Simulation summary

Task: estimate the optB88-vdW//rev-vdW-DF2 result for CH3CHCHCCH(a) → CH3CCHCCH(a) + H(a) on the Mo(321) facet (remark: not checked against measurements).
Answer: reaction energy E_rxn, non-interacting separate adsorbates -0.68 eV

Task: estimate the r2SCAN+rVV10//rev-vdW-DF2 result for H2* dissociation to 2 H* on Ru(10-15) (remark: not checked against measurements).
Answer: reaction energy E_rxn, non-interacting separate adsorbates -0.75 eV